an O vacancy with added N near the interface of monoclinic HfO2(001) on amorphous SiO2, 0.5 Å into the monoclinic HfO2 from interface 2 | HISS (remark: one site in one model; not checked against measurements) | binding energy with respect to atomic N (positive = exothermic binding), q = 0 → 0: 5.95 eV | binding energy with respect to atomic N (positive = exothermic binding), q = -1 → -1: 9.02 eV | binding energy (positive if bound) relative to a free N atom (Fermi level at the CBM of monoclinic HfO2): 9.00 eV